Computed values

## gas-phase reaction [InFCl2]2 → 2 InFCl2
r²SCAN-D4//PBE0-D3(BJ) results
dissociation enthalpy at 298 K: 196.9 kJ/mol

## the gas-phase reaction [CdEt2]2 → 2 CdEt2
r²SCAN-D4//PBE0-D3(BJ) results
remark: not checked against measurements; the dimer is a loose pair
dissociation enthalpy at 298 K: 34.2 kJ/mol

## gas-phase reaction [ZnHF]2 → 2 ZnHF
ωB97M-V//PBE0-D3(BJ) results
remark: not checked against measurements
dissociation enthalpy at 298 K: 124.3 kJ/mol
Gibbs energy of reaction at 298 K and 1 bar: 84 kJ/mol
Gibbs energy of reaction at 500 K and 1 bar: 57 kJ/mol
Gibbs energy of reaction at 700 K and 1 bar: 30 kJ/mol

## gas-phase reaction [Zn(NHtBu)2]2 → 2 Zn(NHtBu)2
ωB97M(2)//PBE0-D3(BJ) results
remark: not checked against measurements
dissociation enthalpy at 298 K: 161.3 kJ/mol

## gas-phase reaction [Lu(OEt)3]2 → 2 Lu(OEt)3
ωB97M-V//PBE0-D3(BJ) results
remark: not checked against measurements
dissociation enthalpy at 298 K: 302.2 kJ/mol
Gibbs energy of reaction at 298 K and 1 bar: 221 kJ/mol
Gibbs energy of reaction at 500 K and 1 bar: 163 kJ/mol
Gibbs energy of reaction at 700 K and 1 bar: 106 kJ/mol

## gas-phase reaction [V(NCO)4]2 → 2 V(NCO)4
ωB97M(2)//PBE0-D3(BJ) results
remark: not checked against measurements; a ground state's spin is unsure
dissociation enthalpy at 298 K: 84.7 kJ/mol

## gas-phase reaction [B(SH)3]2 → 2 B(SH)3
ωB97M-V//PBE0-D3(BJ) results
remark: not checked against measurements; the dimer is a loose pair
dissociation enthalpy at 298 K: 14.1 kJ/mol
Gibbs energy of reaction at 298 K and 1 bar: -27 kJ/mol
Gibbs energy of reaction at 500 K and 1 bar: -59 kJ/mol
Gibbs energy of reaction at 700 K and 1 bar: -92 kJ/mol

## gas-phase reaction [ZnClI]2 → 2 ZnClI
ωB97M-V//PBE0-D3(BJ) results
remark: not checked against measurements
dissociation enthalpy at 298 K: 88.8 kJ/mol
Gibbs energy of reaction at 298 K and 1 bar: 44 kJ/mol
Gibbs energy of reaction at 500 K and 1 bar: 12 kJ/mol
Gibbs energy of reaction at 700 K and 1 bar: -20 kJ/mol

## the gas-phase reaction [Li(OiPr)]2 → 2 Li(OiPr)
ωB97M(2)//PBE0-D3(BJ) results
remark: not checked against measurements
dissociation enthalpy at 298 K: 236.3 kJ/mol

## gas-phase reaction [WBr5]2 → 2 WBr5
PBE0-D3(BJ) results
remark: not checked against measurements; a ground state's spin is unsure; spin-orbit coupling is treated only roughly
dissociation enthalpy at 298 K: 65.9 kJ/mol
reaction entropy at 298 K and 1 bar: 203 J/(mol K)

## gas-phase reaction [TiI4]2 → 2 TiI4
CCSD(T)//PBE0-D3(BJ) results
remark: not checked against measurements; the dimer is a loose pair
dissociation enthalpy at 298 K: 24.2 kJ/mol

## gas-phase reaction [Zn(OiPr)2]2 → 2 Zn(OiPr)2
ωB97M-V//PBE0-D3(BJ) results
remark: not checked against measurements
dissociation enthalpy at 298 K: 178.9 kJ/mol
Gibbs energy of reaction at 298 K and 1 bar: 119 kJ/mol
Gibbs energy of reaction at 500 K and 1 bar: 76 kJ/mol
Gibbs energy of reaction at 700 K and 1 bar: 32 kJ/mol

## gas-phase reaction [MgF2]2 → 2 MgF2
ωB97M(2)//PBE0-D3(BJ) results
remark: not checked against measurements
dissociation enthalpy at 298 K: 247.2 kJ/mol

## the gas-phase reaction [AlMe2(NEtMe)]2 → 2 AlMe2(NEtMe)
ωB97M(2)//PBE0-D3(BJ) results
remark: not checked against measurements
dissociation enthalpy at 298 K: 229.2 kJ/mol

## gas-phase reaction [LaBr3]2 → 2 LaBr3
ωB97M-V//PBE0-D3(BJ) results
remark: not checked against measurements
dissociation enthalpy at 298 K: 199.2 kJ/mol
Gibbs energy of reaction at 298 K and 1 bar: 147 kJ/mol
Gibbs energy of reaction at 500 K and 1 bar: 108 kJ/mol
Gibbs energy of reaction at 700 K and 1 bar: 69 kJ/mol

## gas-phase reaction [YBr3]2 → 2 YBr3
ωB97M(2)//PBE0-D3(BJ) results
remark: not checked against measurements
dissociation enthalpy at 298 K: 207.7 kJ/mol

## gas-phase reaction [AlCl2(OEt)]2 → 2 AlCl2(OEt)
r²SCAN-D4//PBE0-D3(BJ) results
remark: not checked against measurements
dissociation enthalpy at 298 K: 297.5 kJ/mol

## the gas-phase reaction [ZnCl(OMe)]2 → 2 ZnCl(OMe)
ωB97M-V//PBE0-D3(BJ) results
remark: not checked against measurements
dissociation enthalpy at 298 K: 188.0 kJ/mol
Gibbs energy of reaction at 298 K and 1 bar: 137 kJ/mol
Gibbs energy of reaction at 500 K and 1 bar: 100 kJ/mol
Gibbs energy of reaction at 700 K and 1 bar: 62 kJ/mol

## gas-phase reaction [BMe2(vinyl)]2 → 2 BMe2(vinyl)
r²SCAN-D4//PBE0-D3(BJ) results
remark: not checked against measurements; the dimer is a loose pair
dissociation enthalpy at 298 K: 14.5 kJ/mol

## gas-phase reaction [GaH]2 → 2 GaH
CCSD(T)//PBE0-D3(BJ) results
remark: not checked against measurements
dissociation enthalpy at 298 K: 112.0 kJ/mol

## gas-phase reaction [La(OSiMe3)3]2 → 2 La(OSiMe3)3
ωB97M-V//PBE0-D3(BJ) results
remark: not checked against measurements
dissociation enthalpy at 298 K: 258.5 kJ/mol
Gibbs energy of reaction at 298 K and 1 bar: 191 kJ/mol
Gibbs energy of reaction at 500 K and 1 bar: 142 kJ/mol
Gibbs energy of reaction at 700 K and 1 bar: 94 kJ/mol

## gas-phase reaction [Sr(OtBu)2]2 → 2 Sr(OtBu)2
ωB97M-V//PBE0-D3(BJ) results
remark: not checked against measurements
dissociation enthalpy at 298 K: 265.1 kJ/mol
Gibbs energy of reaction at 298 K and 1 bar: 193 kJ/mol
Gibbs energy of reaction at 500 K and 1 bar: 142 kJ/mol
Gibbs energy of reaction at 700 K and 1 bar: 91 kJ/mol

## gas-phase reaction [B(NHMe)3]2 → 2 B(NHMe)3
PBE0-D3(BJ) results
remark: not checked against measurements; the dimer is a loose pair
dissociation enthalpy at 298 K: 16.6 kJ/mol
reaction entropy at 298 K and 1 bar: 168 J/(mol K)

## gas-phase reaction [BH2(vinyl)]2 → 2 BH2(vinyl)
CCSD(T)//PBE0-D3(BJ) results
remark: not checked against measurements
dissociation enthalpy at 298 K: 118.1 kJ/mol

## the gas-phase reaction [GeEt2]2 → 2 GeEt2
ωB97M(2)//PBE0-D3(BJ) results
remark: not checked against measurements
dissociation enthalpy at 298 K: 158.9 kJ/mol

## gas-phase reaction [BEtCl2]2 → 2 BEtCl2
CCSD(T)//PBE0-D3(BJ) results
remark: not checked against measurements; the dimer is a loose pair
dissociation enthalpy at 298 K: 15.1 kJ/mol

## gas-phase reaction [Mg(SiH3)2]2 → 2 Mg(SiH3)2
PBE0-D3(BJ) results
remark: not checked against measurements
dissociation enthalpy at 298 K: 96.9 kJ/mol
reaction entropy at 298 K and 1 bar: 182 J/(mol K)

## the gas-phase reaction [MoEt5]2 → 2 MoEt5
PBE0-D3(BJ) results
remark: not checked against measurements; a ground state's spin is unsure; the dimer is a loose pair
dissociation enthalpy at 298 K: 29.8 kJ/mol
reaction entropy at 298 K and 1 bar: 192 J/(mol K)

## gas-phase reaction [SiCl2]2 → 2 SiCl2
r²SCAN-D4//PBE0-D3(BJ) results
remark: not checked against measurements
dissociation enthalpy at 298 K: 103.2 kJ/mol

## gas-phase reaction [Ag(iPr-fmd)]2 → 2 Ag(iPr-fmd), iPr-fmd: N,N'-diisopropylformamidinato
ωB97M(2)//PBE0-D3(BJ) results
remark: not checked against measurements
dissociation enthalpy at 298 K: 366.5 kJ/mol

## gas-phase reaction [Zn(NEtMe)2]2 → 2 Zn(NEtMe)2
PBE0-D3(BJ) results
remark: not checked against measurements
dissociation enthalpy at 298 K: 160.7 kJ/mol
reaction entropy at 298 K and 1 bar: 229 J/(mol K)

## gas-phase reaction [In(CF3)3]2 → 2 In(CF3)3
ωB97M-V//PBE0-D3(BJ) in PySCF results
remark: the dimer is a loose pair
dissociation enthalpy at 298 K: 82.3 kJ/mol